MgGa2 intermetallic in Fd-3m, No. 227 by MS-B86bl => DOS within ~0.2 eV of E_F 0.390 states/eV per atom
barium lanthanum nitride BaLaN in P4/nmm, No. 129 by PBEsol (remark: doubtful: differences from other cells or methods may come from unequal k-meshes, smearings or other settings; without LO-TO splitting) => ω_max(Γ) 373 cm⁻¹
NaTlFe2Se4 in C2, on the lattice of NaTlFe2S4 by HSE06 => magnetization M 0.0 Bohr magnetons per atom
Na3Sr3P2Sb in P-62m, No. 189 by HSE06 => theoretical minimum direct band gap 1.524 eV, hole conductivity effective mass (directional harmonic mean) 0.387 mₑ